DFT results

PBEsol gives the neutral N vacancy (V_N) (site 3 of 3) in WMo₅N₃ (P3m1, No. 156) (36 atoms per supercell) a D(E) averaged from about 0.4 eV below to about 0.4 eV above EF of 0.620 states/eV per atom.
PET-OMAD-S (machine-learned potential) gives Sc8C2N2SeS3 (C2/m) a GH of 98.99 GPa, a modulus of elasticity (Hill average) of 237.5 GPa, a highest Γ-point phonon frequency of the simulation cell of 536.4 cm⁻¹, a formation energy referenced to the P2/m phases of Sc₄CNSe₂ and Sc₄CNS₂ of 7.005 meV atom⁻¹, a polycrystalline Poisson's ratio ν (Hill average) of 0.200 and a polycrystalline longitudinal sound velocity of 7.944 km s⁻¹.
HSE06 gives the (100) surface of indium orthotantalate (Cmmm, No. 65) (t_film = 13.5 Å) a surface formation energy of 2.1 J m-2.
rVV10 predicts that substitutional Mg on the In site (Mg_In) in InGaSe₃ (P2₁/m, No. 11) (site fraction 1/8) has a substitutional energy of -0.8 eV.
HSE06 predicts that the (10-10) surface of Pb₂CdSe₃ (P-3m1, No. 164) (t_film = 10.9 Å) has a VBM depth below vacuum of 5.2 eV.
r²SCAN-L gives substitutional Br on the F site (Br_F) in elpasolite-type K₂LiFeF₆ (Fm-3m, No. 225) (site fraction 1/24) a M_tot per cell of 20 μB and a largest local magnetic moment (spin contribution) of 4.136 μB.
BEEF-vdW predicts that substitutional Li on the Zn site (Li_Zn) in Y₅Zn₂Bi (I4/mcm, No. 140) (site fraction 1/8) (remark: doubtful: it includes the strain energy of another functional's geometry) has a substitutional energy of 1.2 eV.
r²SCAN-L gives Sr3PtAlIn2Sn2 (Amm2) a formation energy per atom of -0.6 eV atom⁻¹.
HSEsol+SOC gives the (010) surface of Ba2CaIn2Sb4 (C2/m) (5.1 Å film) a calculated Eg^dir of 0.395 eV.
MS-B86bl predicts that Sc₄TiIr₅ (P4/mmm, No. 123) (remark: doubtful) has a D(E) averaged from about 0.2 eV below to about 0.2 eV above EF of 0.412 states/eV per atom.
PBEsol gives the neutral Bi vacancy (V_Bi) (7-fold site) in LiBi₄Nb₃O₁₄ (C2/c, No. 15) (44 atoms per supercell) (remark: doubtful: the cell isn't fully relaxed) a M_tot per cell of 1 μB and a largest local magnetic moment (spin contribution) of 0.199 μB.
PBEsol predicts that the (100) surface of TiPtSi₂ (Pmn2₁, No. 31) (t_film = 6.0 Å) has an E_vac − EF of 4.6 eV.
HSE06 predicts that a (11-20)-oriented slab of TaMo₂C (slab thickness of about 8 Å, surface indexed in the ordered cell) has a D(E) averaged from about 0.2 eV below to about 0.2 eV above EF of 0.564 states/eV per atom.
PBEsol gives PdNi₂Sn₄ (C2/m, No. 12) a mean atomic volume of 18 Å³/atom.
PBEsol gives Cu substituting for Ni (next to 6 Ni, 3 Pd and 3 Pt) in PtPd2Ni4 (R3m) (6.25% Cu) a unit-cell edge length a of 2.643 Å, a c-axis lattice parameter of 43.56 Å, a mean dopant-site bond length (CN = 12) of 2.627 Å and a change in cell volume per atom of 0.166 %.
PBEsol predicts that the neutral Tc vacancy (V_Tc) (6-fold site) in Tc₂P₃ (C2/m, No. 12) (in the phosphorus-rich limit, using a cell of 30 atoms) has an energy of formation of 1.5 eV.
PET-OMat-S (machine-learned potential) predicts that the (10-10) surface of Sc4CoPd2Zn (R-3m) (6.6 Å film) has a surface formation energy of 1.3 J m-2.
mTASK predicts that the (101) surface of LaYAu₄ (P4/mmm, No. 123) (t_film = 10.4 Å) has a calculated VBM–CBM gap of 0.0 eV.
r²SCAN+SOC predicts that substitutional P on the Ge site (P_Ge) in half-Heusler ZrNiGe (site fraction 1/8) has a substitutional energy of -0.2 eV.
PBEsol predicts that a neutral Ga vacancy in In6Ga (C2/m) (28-atom cell) has a D(E) averaged from about 0.4 eV below to about 0.4 eV above EF of 0.486 states/eV per atom.
r²SCAN gives substitutional Pb on the Ag site (Pb_Ag) (site 2 of 4) in Ag₇Cu₂ (P-3m1, No. 164) (site fraction 1/28) (remark: doubtful) a substitutional energy of 0.6 eV.
PBEsol predicts that the (001) surface of Zr₅Te₄ (I4/m, No. 87) (t_film = 7.6 Å) has an E_vac − EF of 3.7 eV.
WC predicts that the (11-20) surface of KAuCl2 (P63/mmc) (9.9 Å film) (remark: doubtful: it includes the strain energy of another functional's geometry) has a surface formation energy of 0.1 J m-2.
r²SCAN predicts that substitutional S on the Se site (S_Se) in Ga₂Se₂Te (I4₁md, No. 109) (site fraction 1/12) has a substitutional energy of -0.2 eV.